Formula; Symmetry; Case; Method; Remark; Result
CdZn4O5; I-4; -; DFT (LDA); -; calculated energy gap 0.3 eV
N2S3Cl2; P2_1, #4; 2D sheet, 2 layers; rVV10; -; m_h* (harmonic average over directions) 2.004 m₀
In2Al3GaAs4Sb2; P1, #1; -; DFT-r2SCAN; -; heat of formation -0.4 eV/atom
tantalum niobium carbide TaNbC; P3m1, #156; neutral Ta monovacancy (VTa), 27-atom cell; optPBE-vdW; -; density of states within about 0.4 eV of the Fermi energy 0.489 states/eV per atom
Na5MoNO4; Cmcm, #63; Ge replacing N (GeN), 1 in 4; AK13; -; "net spin magnetisation per cell 1 μ_B; maximum spin magnetic moment on a single atom 0.392 μ_B"
Gd2Ge2O7; C2/m, #12; S replacing O (SO) (site 3 of 3), 1 in 21; DFT-HSE06; doubtful: it includes the strain energy of another functional's geometry; ΔE_sub 2.8 eV
iron tantalum sulfide FeTa2S6; C2/m, #12; 2D sheet, 2 layers; HISS; -; magnetization M 0.2 μB per atom
Ga6P3As2Sb; Cm; Sn substituting for As (site 2 of 2), 1 in 6; DFT (LDA); doubtful: it includes the strain energy of another functional's geometry; ΔE_sub 1.4 eV
Y2Pd6P3; P31m; neutral P interstitial, 33-atom cell; DFT-r2SCAN; -; density of states within about 0.4 eV of the Fermi energy 0.390 states/eV per atom
barium platinum phosphide BaPt2P; Fddd, #70; -; DFT-r2SCAN; -; average volume per atom 26 Å3/atom
intermetallic BaRh2Zn; R-3m, #166; Ag replacing Rh (AgRh), 25% Ag; r2SCAN+SOC; -; density of states within about 0.4 eV of the Fermi energy 0.548 states/eV per atom
Ga2TeS; -; Sn substituting for Ga (next to 1 Ga and 3 Te) in a sheet, 1 in 18; DFT (LDA); doubtful: it includes the strain energy of another functional's geometry; ΔE_sub 1.3 eV
indium gallium aluminum antimonide InGa4AlSb6; P2, #3; P replacing Sb (PSb) (next to 1 Al, 2 Ga and 1 In), 1 in 24; DFT-HSE06; -; "calculated largest gap near E_F 0.826 eV; calculated highest occupied to lowest unoccupied eigenvalue gap 0.826 eV"
calcium zirconium phosphide CaZrP2; R3m, #160; (11-20) surface plane, 9.4 Å film; DFT-r2SCAN; -; surface energy per unit area 1.2 J/m²
intermetallic Ca3PtGa3Sn2; P31m, #157; Zn replacing Sn (ZnSn), 1 in 6; r2SCAN+D3(BJ)-ATM; -; density of states within about 0.4 eV of the Fermi energy 0.367 states/eV per atom
ordered Hf0.5Zr0.5Pd2In; P-6m2, #187; (11-20) surface plane, 6.7 Å film; PET-MAD-S 1.6 (machine-learned potential); -; surface energy per unit area 1.6 J/m²
Y8C4Bi; C2/m; -; DFT-r2SCAN; -; density of states within about 0.4 eV of the Fermi energy 0.677 states/eV per atom
intermetallic Ca2ZnGa3Al4; P-4m2, #115; neutral native Ga interstitial (Ga_i), 30-atom cell; HISS; -; density of states within about 0.4 eV of the Fermi energy 0.212 states/eV per atom
intermetallic Hf2CoSn; P2_1/m, #11; (010) surface plane, 3.6 Å film; DFT-HSE06; -; calculated energy gap 0.0 eV
intermetallic LaAg3Zn2; P6/mmm, #191; neutral Ag monovacancy (VAg), 36-atom cell; HISS; -; density of states within about 0.4 eV of the Fermi energy 0.465 states/eV per atom
Pb2HgSnSe4; P2/m; -; DFT-r2SCAN; doubtful: the cells may differ in a second way, such as a distortion that only some of them made, so their differences needn't come from the stated change; calculated energy gap 0.0 eV
L12 CrPt3; Pm-3m, #221; (311) surface plane, 3.5 Å film; HISS; -; magnetization M 0.9 μB per atom
Hg2ZnSeTe2; P3m1; neutral Se-on-Hg antisite (next to 4 Te), 24-atom cell, from the pure elements; SevenNet-l3i5 (machine-learned potential); -; E_form 0.8 eV
Mg2Sn2GeO8; C2, #5; -; AK13; -; "direction-averaged optical dielectric constant 3.110; static refractive index n(0) averaged over directions 1.764"
hafnium arsenide HfAs; R3m, #160; neutral As monovacancy (VAs) (site 2 of 2), 28-atom cell, Hf-rich; DFT-r2SCAN; -; E_form 1.3 eV
intermetallic TaMoIr2; P4/mmm, #123; neutral Ir monovacancy (VIr), 32-atom cell, from the pure elements; PET-OMAD-S (machine-learned potential); -; E_form 3.5 eV
SrAu2Cu; R-3m; (10-10) surface, 10.2 Å film; r2SCAN+SOC; doubtful: it includes the strain energy of another functional's geometry; surface energy per unit area 1.0 J/m²
intermetallic Sr3AgIn; Cmcm, #63; (001) surface plane, 11.3 Å film; GAM; doubtful; density of states within about 0.2 eV of the Fermi energy 1.033 states/eV per atom
intermetallic Fe5Pt2PdNi2; Pmmm, #47; (110) surface plane, 4.3 Å film; PBEsol+DMFT; -; "largest local d moment surviving at long times in the paramagnet 2.800 μ_B; largest unscreened (instantaneous) d-shell local moment 2.945 μ_B"
InGa4P4As; Imm2; Ge substituting for Ga (site 3 of 4), 1 in 12; r2SCAN+SOC; doubtful: it includes the strain energy of another functional's geometry; ΔE_sub 1.9 eV
Ca3LaSn12; P4/mmm; neutral N interstitial, 32-atom cell, from the pure elements; r2SCAN+rVV10; doubtful: it includes the strain energy of another functional's geometry; E_form 0.7 eV
titanium nickel germanide TiNiGe2; P4/nmm, #129; (101) surface plane, 10.1 Å film; HISS; -; work function Φ 4.8 eV